Computed values

Hf2TiNbN4 (space group R3m), -1% biaxial strain parallel to (0001) by DFT (PBE) => density of states N(E) averaged over approximately EF ± 0.2 eV 0.350 states/eV per atom